First-principles data

Within r2SCAN+rVV10, RbTl2In3Cl6 in C2/m, #12 is found to have a formation energy per atom of -1.23 eV per atom.